Within r²SCAN with HSE06 band edges, Agᵢ in cubic Sc₂O₃ in Ia3̄ (remark: a lower state may be missing; the guest may have taken a host atom's site; less sure for a partly filled d or f shell; the host's gap may be too narrow) is found to have a transition level (+1/−1) above Ev of 4.56 eV and a transition level (+1/−1) below Ec of 1.14 eV.
Within PBEsol ΔSCF on r²SCAN+rVV10 geometries, a surface Cu atom (bonded to 8 Cu, and to Xe of the adsorbate; level with the adsorbate-free surface's top heavy atom) beside reacted XeF2 (split into Xe (on Cu) and 2 × F (on Cu)) on bare Cu(100) (coverage 0.99 per nm²) (remark: its lab check passed, but had no case like this; other products may be lower) is found to have a BE(Cu 2p3/2) relative to the Fermi edge with single-line experimental calibration of 932.49 eV and a Cu 2p3/2 CLS relative to the substrate component of -0.32 eV.
A surface O atom (bonded to 3 Hf, and to Zn of the adsorbate; 1.9 Å below the adsorbate-free surface's top heavy atom) beside the adsorbed product of the step O-H* + ZnEt2 → O-ZnEt* + C2H6 on (1̄11) face of monoclinic-phase HfO₂ hydroxylated to 2.3 terminal and 2.3 bridging OH nm⁻² with 2.3 coadsorbed H₂O nm⁻² (coverage 0.76 per nm²) was studied in r²SCAN on r²SCAN+rVV10 geometries (remark: the product may have lower forms), where its O Bader charge (ground state) equals -1.33 e and its Q_Bader of O (final state, incl. core-hole charge) equals -0.82 e.
Within r²SCAN+rVV10, the reaction S-H* + Si2Cl6 → S-Si(SiCl3)Cl2* + HCl (first ligand exchange; SiCl3 = trichlorosilyl) on zb-ZnS(110) at one H₂S per top-layer Zn, with 1/3 of the H₂S dissociated into SH and H (1.22 nm² cell) (remark: the reference surface relaxed to a lower form) is found to have a ΔZPE‡ (transition state minus adsorbed state) of 0.00 eV, a difference in zero-point energy between the transition state and the separated reactants of 0.02 eV, a change in the pre-reaction adsorption energy on including ZPE of 0.01 eV and a ΔZPE of reaction (separated reactants → separated products) of -0.05 eV.
The reaction HF(g) → HF(surface, split or whole) on reconstructed (101) surface of α-cristobalite SiO₂ with NH₂, with 2.5 HF per nm² adsorbed (1.63 nm² cell) was studied in rev-vdW-DF2//r²SCAN+rVV10 (remark: not checked against measurements; the surface is metastable, as it has a lower form), where its ΔEr averaged over coverage from 0 to this value equals -1.18 eV and its mean ΔE_rxn from 1.2 nm⁻² up to this coverage equals -1.28 eV.
Within r²SCAN+rVV10//rev-vdW-DF2, the dissociation of adsorbed CH₂OH into adsorbed CH₂ and OH on the Al-terminated Ni₂Al₃(101̄1) surface (remark: the same calculation in rev-vdW-DF2 missed its lab check) is found to have an activation energy from the adsorbed reactant of 0.61 eV.
polar orthorhombic (Pca21) HfO₂ with Ca on 6.25% of the cation sites and compensating vacancies on 3.12% of the O sites ((111) film at 0% biaxial strain, one quasi-random Hf30Ca2O62 cell, uniform polarization reversal with oxygen crossing the cation planes, through Pbcm) was studied in r²SCAN+rVV10 (remark: this method missed its lab check; real films switch at far lower fields), where its Ec,int from the path's maximum slope, forward direction equals 19.9 MV/cm and its Ec,int from the path's maximum slope, backward direction equals 19.0 MV/cm.
An O atom (bonded to 2 In and 1 Ga; 3.04 Å from the defect) at an O vacancy (charge 0; the missing O was bonded to 3 In and 1 Ga; nearest metals Ga at 1.5 Å, In at 2.0 Å, In at 2.4 Å, In at 2.5 Å and Ga at 3.5 Å) in amorphous In-Ga oxide (In:Ga = 1:1) was studied in HSE06 on r²SCAN geometries (remark: such values missed their lab check; a learned potential made the glass), where its oxygen-17 quadrupolar coupling C_Q equals 4.98 MHz.
a free-standing (001) film of 6 cation layers cut from antipolar orthorhombic (Pbca) Hf0.5Zr0.5O2 (indexed on a 10.0 × 5.2 × 5.1 Å cell, Hf and Zr in alternate planes, bare, doped with 2 La for Hf and 1 O vacancy per 53 Å² cell, dopants in the middle layers) was studied in r²SCAN+rVV10 (remark: not checked against measurements; the doped film is only metastable), where its effective coordination number averaged over La sites equals 7.6, its mean La bond distance equals 2.460 Å, its average Bader effective charge of La equals 2.15 e, its nearest-neighbor La–La distance equals 4.85 Å, its minimum La–oxygen vacancy separation equals 1.79 Å and its mean change of the bond vectors well away from the dopants equals 0.08 Å.
The (V_O–Si_Y) defect complex in C-type Y₂O₃ (charge 0, spin 1/2, on the Y site with 6 O at a mean 2.28 Å, about C1 symmetry, nucleus: O with 4 Y at 2.24 to 2.31 Å, 3.48 Å from the atom with the most spin) was studied in r²SCAN on HSE06 geometries (remark: this charge is never the stable one), where its ¹⁷O quadrupolar coupling constant CQ equals -0.82 MHz and its spin-up minus spin-down electron count in the atom's Voronoi cell equals 0.035 electrons.
the first transition state in the aqueous cleavage of the Si-O bond of Si(CH3)(OH)2-OH (a cluster model of a low-k organosilicate) by OH⁻ (3 further explicit waters, etchant at 1 mol/L, associative path; at this point: Si-O forms) was studied in B3LYP-D4/C-PCM, where its Si–O distance to the leaving group equals 1.672 Å, its magnitude of the imaginary frequency ν‡ equals 167 cm⁻¹, its forming Si–O bond distance equals 2.386 Å and its angle between the incoming and leaving groups at the reaction center equals 80 degrees.
Within DD-PBE0 on r²SCAN+rVV10 cells, amorphous HfAl2O5 (remark: a learned potential made the glass) is found to have a calculated bandgap including band-tail states of 7.15 eV.
polar orthorhombic (Pca21) Hf₀.₅Zr₀.₅O₂ with Sr on 3.12% of the cation sites and W on 3.12% of the cation sites (stress-free, one quasi-random Hf15Zr15SrWO64 cell) was studied in PBEsol, where its mean strain-clamped static permittivity, electronic plus ionic equals 25.5, its static k value along the long a-axis at fixed strain equals 22.3, its b-axis static k value at fixed strain equals 28.0 and its κ along the polar axis c (static, fixed strain) equals 26.2.
Within PBEsol, non-crystalline Ir₆₅Ta₃₅ (melt-quenched) (remark: a learned potential made the glass) is found to have a N(EF) of 0.62 states/(eV atom).
Within harmonic transition-state theory on rev-vdW-DF2, the reaction SiH3CH3* → SiH2CH3* + H* on Si-terminated IrSi(011) (axes b < a < c) precovered with 2.5 CH2CHCH2 per nm² (1.57 nm² cell) (remark: this method missed its lab check on clean surfaces' barriers) is found to have a log10(kf/s⁻¹) at 200 °C of 9.1, a log10(kf/s⁻¹) at 300 °C of 9.4, a log10(kf/s⁻¹) at 400 °C of 9.7 and a base-10 logarithm of the per-site reverse rate constant in s⁻¹ at 300 °C and unit coverages of -6.1.
Within harmonic transition-state theory on RPBE//rev-vdW-DF2, the reaction SiH3CH3* → CH3* + SiH3* on Si-terminated CoSi2(111) precovered with 0.7 iPr-dad per nm² (1.49 nm² cell, iPr-dad: 1,4-diisopropyl-1,4-diazabutadiene) is found to have a base-10 logarithm of the per-site reverse rate constant in s⁻¹ at 300 °C and unit coverages of -10.4 and a log10 of the reactive uptake coefficient at 300 °C, excluding site blocking by the layer of -24.0.
The (O_N–N_B) defect complex in hexagonal BN (at the measured lattice, charge 0, Cs symmetry) was studied in PBEsol, where its ⟨d(O–B)⟩ over 2 B neighbors of the defect O equals 1.384 Å and its ⟨d(N–N)⟩ over 2 N neighbors of the defect N equals 1.394 Å.
the gas-phase conversion of Ti(CH₃)(NH₂)Cl₂ to Ti(CH₃)(NH₂)₂Cl via protonolysis by NH₃ with release of HCl was studied in transition-state theory with Eckart tunneling on PW6B95-D3(BJ)//ωB97X-D3(BJ) (remark: the same calculation in ωB97M-V missed its lab check on rates), where its log₁₀[k∞(100 °C)/(cm³ molec⁻¹ s⁻¹)] equals -23.1, its log₁₀[k∞(200 °C)/(cm³ molec⁻¹ s⁻¹)] equals -21.0, its log₁₀[k∞(300 °C)/(cm³ molec⁻¹ s⁻¹)] equals -19.7 and its log₁₀[k∞(400 °C)/(cm³ molec⁻¹ s⁻¹)] equals -18.7.
Within DD-RSH-CAM, Li_Y in YAG (Al₅Y₃O₁₂) (remark: the host's gap may be too wide) is found to have a donor level (+1/0) above Ev of 1.88 eV, a donor level (+1/0) below Ec of 6.20 eV, an acceptor level (0/−1) above Ev of 2.67 eV, an acceptor level (0/−1) below Ec of 5.41 eV, a double acceptor level (−1/−2) above Ev of 3.03 eV and a double acceptor level (−1/−2) below Ec of 5.05 eV.
Al on Si's site next to Si on N's site in beta-Si3N4 in P63/m (on the N site with 3 Si neighbours at a mean 1.73 Å, net spin 0 μB at charge 0 and 1 μB at charge -1, in a metastable form at charge -1) was studied in HSE06 (remark: one charge is never the lowest (negative U); the pair isn't bound at some charges; such values missed their lab check), where its structural relaxation energy of the q = 0 state from the atomic positions of the q = -1 state equals 1.25 eV, its mean number of phonons emitted (Huang–Rhys factor) on relaxing in charge state 0 from the charge -1 geometry equals 22, its ħΩ (charge 0, 0/-1 configuration coordinate) equals 51 meV, its structural relaxation energy of the q = -1 state from the atomic positions of the q = 0 state equals 1.31 eV, its mean number of phonons emitted (Huang–Rhys factor) on relaxing in charge state -1 from the charge 0 geometry equals 41 and its ħΩ (charge -1, 0/-1 configuration coordinate) equals 28 meV.
An O atom (bonded to 3 Ga; 4.00 Å from the defect) at interstitial H (charge -1; as a hydroxyl; nearest metals Ga at 2.4 Å, Ga at 2.4 Å, Ga at 2.7 Å, Zn at 2.8 Å and Ga at 3.1 Å) in gallium zinc oxide (amorphous, 2 Ga per 1 Zn) was studied in r²SCAN (remark: not checked against measurements; a learned potential made the glass; metals trap two of the electrons; includes a lasting rearrangement of the glass; without the cell's charged background, about 0.2 eV higher per unit of positive charge; with the core hole its sign may differ), where its initial-state O 1s core-level shift (CLS) from the mean O binding energy in the defect-free film equals 0.42 eV and its initial-state oxygen 1s core-electron binding energy minus that of the same atom without the defect equals 0.07 eV.
A surface Ga atom (bonded to 2 O and 2 F, and to 2 Cl of the adsorbate; 0.9 Å below the adsorbate-free surface's top heavy atom) beside reacted HfCl4 (split into Cl3Hf (on F and Ga) and Cl (on Ga)) on fluorinated β-Ga₂O₃(010) with 2.9 terminal F and 8.7 μ-F per nm² (coverage 0.73 per nm²) was studied in PBEsol ΔSCF on r²SCAN+rVV10 geometries (remark: its lab check passed, but had no case like this; the surface is metastable, as it has a lower form; its calibration, in a metal, may not carry over; other products may be lower), where its Ga 2p3/2 binding energy (referenced to the vacuum level of the adsorbate-free surface, calibrated to one measured line) equals 1125.04 eV.
Within HISS, an As vacancy near the interface of pseudomorphic In0.5Al0.5As on In0.5Ga0.5As(001) (3.7 Å into the In0.5Ga0.5As from interface 1, at a site bonded to 2 Ga + 2 In) (remark: one site in one model; one charge is only metastable; the same calculation in HSE06 missed its lab check) is found to have an ε(+3/+1) − E_VBM, In₀.₅Ga₀.₅As of -0.12 eV, an ε(+2/+1) − E_VBM, In₀.₅Ga₀.₅As of -0.41 eV and an ε(+1/0) − E_VBM, In₀.₅Ga₀.₅As of 0.99 eV.
the transition state for O diffusion into Ru(101̄1) (the most weakly bound atom of an adsorbed layer of 4.5 O atoms/nm² (3 per cell), with the others left on the surface, between its most stable site on the surface and that up to 2.15 Å deep) was studied in rev-vdW-DF2, where its height of the oxygen atom over the uppermost atoms of the pristine surface equals -0.37 Å, its nearest O–Ru separation equals 1.88 Å, its shortest distance from this oxygen atom to another oxygen atom of the layer equals 3.56 Å and its net charge on oxygen (Bader partitioning) equals -0.95 e.
the polar Pca2₁ phase of HfO₂ with 12.5 cat.% Ti ((111) film at -2% biaxial strain, one quasi-random Hf28Ti4O64 cell, uniform polarization reversal with oxygen crossing the cation planes, through Pbcm) was studied in HSE06 on r²SCAN+rVV10 geometries (remark: not checked against measurements), where its polarisation switching barrier equals 138.1 meV per formula unit.
An ordered monolayer of the carboxylic acid C13H23F3O2 (R-COOH → RCOO* + H*, R = 12,12,12-trifluorododecyl, H* on a surface anion) on bare rutile TiO₂(110) (3.49 molecules per nm², 2 per cell) was studied in optB88-vdW on rev-vdW-DF2 geometries (remark: not checked against measurements; sensitive to the slab's thickness), where its monolayer formation energy per molecule from the uncoated substrate and the vapor (negative values favorable) equals -3.07 eV.
Ag_Si in 3C-SiC in F4̄3m (3C polytype, charge -2, spin 1/2, about C3v symmetry, nucleus: Si with 4 C at 1.82 to 1.90 Å, 4.97 Å from the atom with the most spin, mean of 3 alike) was studied in DD-PBE0 on HSE06 geometries (remark: the isotropic part lacks core polarization), where its isotropic hyperfine constant a(²⁹Si) equals -3.71 MHz and its anisotropic ²⁹Si hyperfine constant b (A∥ = a + 2b) equals -0.83 MHz.
Ag on Ru's site in amorphous Ru50Zr50 (mean over sites) was studied in PBEsol on r²SCAN geometries (remark: the same calculation in r2SCAN missed its lab check; a learned potential made the glass; sites were chosen for an easy hop of the host's atom), where its Q − Q_self for the vacancy hop, with Ru as the self-diffusing atom (barrier difference less binding) equals -0.27 eV.
Within r²SCAN ΔSCF on r²SCAN+rVV10 geometries, a Cl atom (bonded to Si) of intact adsorbed SiCl4 on (0001)-oriented AlN with three-quarters of a monolayer of fluorine atoms, referenced to the topmost aluminum layer (coverage 1.00 per nm²) (remark: not checked against measurements; the slab has an unscreened polarization field; at best metastable, as a reacted form is lower; a bond of the surface opens) is found to have a chemical shift ΔEb of the chlorine 2p3/2 binding energy relative to chlorine bonded to silicon in SiCl₄ vapour of 0.25 eV, an initial-state contribution to the Cl 2p3/2 core-level shift relative to Cl bonded to Si in gas-phase SiCl₄ of 1.28 eV and a final-state contribution to the Cl 2p3/2 core-level shift relative to Cl bonded to Si in gas-phase SiCl₄ of -1.03 eV.
Pb_Hf in 1T-HfS₂ in P3̄m1 (with the pure elements as reservoirs) was studied in r²SCAN+rVV10 with HSE06 band edges (remark: not checked against measurements), where its defect formation energy at mid-gap equals 5.62 eV and its favored charge state for the Fermi level at the gap center equals -2 e.
Within RPBE//r²SCAN+rVV10, the reaction Si-H* + Al2Me6 → Si-Al2Me5* + CH4 (ligand exchange on a hydrogen-ended surface) on H:Si(100)-2×1 with both atoms of every dimer singly terminated (1.18 nm² cell) (remark: not checked against measurements) is found to have a reaction barrier with respect to the adsorbed initial state of 1.85 eV, a TS energy relative to isolated reactants of 2.24 eV, a reverse barrier from the adsorbed products of 2.20 eV and an overall kinetic barrier (largest E_later − E_earlier over all pairs of states, counting desorption) of 2.24 eV.
One CH4 molecule in glassy GeS₂ (at one cell's bottleneck, centred 2.3 Å from the nearest atom of the undisturbed glass, closest contact H to S 2.63 Å, at the transition state) was studied in r²SCAN+rVV10 (remark: a learned potential made the glass; the top is approximate, as no saddle converged), where its 13th highest harmonic frequency of the guest (host atoms fixed) equals 210 cm⁻¹ and its 14th highest harmonic frequency of the guest (host atoms fixed) equals 130 cm⁻¹.